## Ta₂IrCo₅ (Amm2, orthorhombic)
GGA-PBEsol results
longest distance from Ta to its first shell of neighbours: 2.667 Å